DFT (r2SCAN) gives Ni2Cu [I4/mmm, no. 139] an interband ε2 at 3 eV of 11 and an interband ε2 at 5 eV of 4.0.
DFT (r2SCAN) predicts that HfGaAl6 [Cmmm, no. 65] has a formation energy per atom of -0.11 eV atom⁻¹.
DFT (r2SCAN) gives Mg3Ag3Al2 [Immm, no. 71] a plasma frequency of 7.11 eV, an rms electron group velocity at EF of 11.1 ×10⁵ m/s, a ρ0λ product of 11.3 ×10⁻¹⁶ Ω m², a lowest Drude plasma frequency of 6.75 eV, a highest plasma frequency ωp in any direction of 7.66 eV and a figure of merit ρλ along the optimal transport axis of 9.98 ×10⁻¹⁶ Ω m².
DFT (r2SCAN) gives Y3Rh9In3Si2 [P-62m, no. 189] an absorption cross section per unit volume of a small sphere in water from 400 to 700 nm of 17 μm²/μm³ and an absorption cross section per unit volume of a small sphere in water from 700 to 1350 nm of 4.9 μm²/μm³.
DFT (r2SCAN) gives Ta2Nb3Mo2 [R-3m] a width of the hyperbolic region of 0.00 eV and an average interband ε₂ between 800 and 2500 nm of 41.
r2SCAN+rVV10 gives Na2TbYSe4 [P2/m] a V/N of 25.2 A^3/atom.
r2SCAN+rVV10 predicts that RbYCuSe3 [P2_1/m, no. 11] has a free-carrier plasma energy without interband screening of 1.68 eV, a smallest principal value of unscreened ħω_p of 0.71 eV, a position of the lowest plasmon resonance of 1.26 eV, an energy width of the transparent range above the plasmon of 0.00 eV, a total solar absorptance of an opaque surface of 80 % and a luminous transmittance T_lum for a 10 nm thin film of 85 %.
r2SCAN+U predicts that Li3Ni3FeO8 [P-1, no. 2] has a net magnetic moment μ of 0.33 Bohr magnetons per atom.
DFT (r2SCAN) gives Y3Nb2Al9 [Immm, no. 71] a DOS at EF of 0.46 per eV per atom.
r2SCAN+rVV10 gives Tl5AsSe4Br2 [Amm2, no. 38] a formation energy per atom of -0.50 eV atom⁻¹.
DFT (r2SCAN) gives Fe3Ni [P2/m, no. 10] a reflectivity (450 nm) of 54 %, a reflectivity (550 nm) of 55 %, a reflectivity (633 nm) of 59 % and a reflectivity (650 nm) of 60 %.
DFT (r2SCAN) gives LaY2Au3 [P4/mmm, no. 123] a n(La 5d) per atom summed over filled states of 2.3, a La 5d-band center vs. EF (occupied states) of -2.21 eV, a n(La 4f) per atom summed over filled states of 0.2, a La 4f-band center vs. EF (occupied states) of -1.91 eV, a n(Y 4d) per atom summed over filled states of 2.1 and an Y 4d-band center vs. EF (occupied states) of -2.68 eV.
r2SCAN shifted to the HSE06 gap predicts that enargite-type Cu3PS4 has a n∞ of 2.79, a high-frequency dielectric constant ε∞ of 7.76, a n(589 nm) of 3.06, a long-wavelength birefringence of 0.064, a birefringence (λ = 589 nm) of 0.037 and a direct absorption onset at α = 1 μm⁻¹ of 2.41 eV.
r2SCAN+rVV10 gives C12H20O4 [P2_1, no. 4] a minimum hydrogen–oxygen bond distance d_min of 0.98 angstrom, a minimum carbon–hydrogen bond distance d_min of 1.09 angstrom and a minimum carbon–oxygen bond distance d_min of 1.42 angstrom.
DFT (r2SCAN) predicts that Zr6PtAs2 [P-62m, no. 189] has a Zr 4d PDOS at EF (states/eV/Zr atom) of 0.79, a Pt 5d PDOS at EF (states/eV/Pt atom) of 0.18, an As 4s PDOS at EF (states/eV/As atom) of 0.009 and an As 4p PDOS at EF (states/eV/As atom) of 0.077.
DFT (r2SCAN) predicts that ZrTiCu [P4/mmm] has a compression modulus of 122 GPa.
r2SCAN+SOC predicts that KNb(PO4)2 [C2/c, no. 15] has a spin splitting ΔEVB of 0.00 meV, a VB spin-splitting coefficient α of 0.00 eV Å, a spin splitting ΔCB of 0.00 meV and a spin-splitting strength α in the conduction band of 0.00 eV Å.
r2SCAN+rVV10 predicts that Y6MnAs2 [P-62m] has a n(Y 4d) per atom summed over filled states of 2.1, an Y 4d-band center vs. EF (occupied states) of -1.80 eV, a n(Mn 3d) per atom summed over filled states of 5.5, a Mn 3d-band center vs. EF (occupied states) of -3.06 eV, a n(As 4s) per atom summed over filled states of 1.5 and an As 4s-band center vs. EF (occupied states) of -11.34 eV.
DFT (r2SCAN) predicts that Mg5Ga [Cmmm] has a DOS at EF of 0.38 per eV per atom.
DFT (r2SCAN) predicts that La3PdO6 [R-3, no. 148] has a net magnetic moment μ of 0.00 Bohr magnetons per atom.
DFT (r2SCAN) predicts that MgPd2Cu2 [C2/m, no. 12] has a stiffness matrix element C46 of -0.2 GPa.
r2SCAN+rVV10 predicts that TaTeBr9 [P2_1/m, no. 11] has a density of states effective mass for electrons of 2.9 m0, an effective conduction band density of states (300 K) of 1.3e+20 per cm³, an energy offset of the second conduction band from the first of 0.00 eV, an effective mass of holes of 2.8 m0, a m*_DOS,h of 4.7 m0 and a VB effective density of states at 300 K of 2.5e+20 per cm³.
DFT (r2SCAN) gives La2PtSi3 [Fmmm] an interband ε2 at 3 eV of 14 and an interband ε2 at 5 eV of 9.4.
DFT (r2SCAN) gives SrPbMo2O8 [I-4m2, no. 119] a minimum molybdenum–oxygen bond distance d_min of 1.77 angstrom, a minimum strontium–oxygen bond distance d_min of 2.53 angstrom and a minimum lead–oxygen bond distance d_min of 2.54 angstrom.
DFT (r2SCAN) gives KBaTaO4 [I4mm] a n(O 2p) per atom summed over filled states of 5.1 and an O 2p-band center vs. VBM (occupied states) of -1.87 eV.
DFT (r2SCAN) gives ScRhP [P-62m, no. 189] an absorption cross section per unit volume of a small sphere in water from 400 to 700 nm of 11 μm²/μm³ and an absorption cross section per unit volume of a small sphere in water from 700 to 1350 nm of 5.4 μm²/μm³.
r2SCAN+rVV10 shifted to the HSE06 gap gives Zr3IBr7 [P3m1, no. 156] an ordinary refractive index at 589 nm of 2.71 and a refractive index along the c axis at 589 nm of 2.47.
DFT (r2SCAN) predicts that Mg2Co3Ni [R-3m] has a shear modulus G of 56.5 GPa, an elastic modulus of 147 GPa, a Poisson's ratio ν of 0.30, a ρ of 5.95 g/cm^3, a bulk modulus B of 123 GPa and a Ranganathan–Ostoja-Starzewski anisotropy index of 0.32.
r2SCAN+rVV10 predicts that Tl3PaPu2S6 [C2/m, no. 12] has an average net Bader charge per Tl atom of 0.58 e, an average net Bader charge per Pa atom of 2.16 e, an average net Bader charge per Pu atom of 1.69 e and an average net Bader charge per S atom of -1.22 e.
r2SCAN+U predicts that NaCoAsCl6 [P312, no. 149] has an ab-plane hole mass of 5.3 m0 and a hole effective mass along the c axis of 5.1 m0.
hybrid DFT (HSE06) gives AuInI4 [I-4, no. 82] a computed minimum direct energy gap of 2.38 eV, a computed band gap with SOC of 2.07 eV and a computed direct gap Eg,dir with spin-orbit coupling included of 2.07 eV.
r2SCAN+U shifted to the HSE06 gap gives CsCoRhF6 [Imma] a computed offset of the absorption onset above the band gap of 0.40 eV, a direct absorption onset at α = 10 μm⁻¹ of 3.46 eV, a direct absorption coefficient at 589 nm of 0.00 per μm and a photovoltaic efficiency limit of a 0.5 μm film from direct optical transitions of 4.9 %.